Calculated properties

## L10 PdHg, (101) surface
r2SCAN meta-GGA results
adsorption energy of intact H2S (r²SCAN): -0.36 eV

## hexagonal Sr2NiCu (space group P6_3/mmc)
r2SCAN+rVV10 results
modulus of elasticity in shear: 11 GPa
elastic modulus (E): 29 GPa